Computed values

cyclo[C(CH2CH3)(O)CCCCH] adsorbed on Ru(10-15); r2SCAN+rVV10//rev-vdW-DF2 (remark: the same calculation in rev-vdW-DF2 missed its lab check); formation energy (against CH4(g), H2O(g) and H2(g)) 7.33 eV
baddeleyite-type hafnia, Zr at the Hf position paired with the N interstitial, charge -1, at a 3-fold site of O, C1 symmetry, local vibrational mode: the only one, mainly a stretch of O-N; PBEsol at r2SCAN's lattice (remark: its lab check passed, but had no case like this); harmonic wavenumber 878 cm-1
N(CH3)3(ads) → CH3N(CH2)CH3(ads) + H(ads) on the Ir(111) surface; rev-vdW-DF2 (remark: this method missed its lab check); activation barrier from the adsorbed reactant 0.77 eV; energy of the transition state relative to the gas-phase reactant -0.65 eV
a 3-atom Pt cluster on Si(111), with one CH3 on each top Si atom, unreacted with the surface; rev-vdW-DF2 (remark: the same calculation in r2SCAN+rVV10 missed its lab check; may include a change of the surface itself; a lower flat form between the capping groups may have been missed; rests on an intact structure that is metastable against reacting with the surface); energy of the heaped or upright form less the flat-lying form -1.73 eV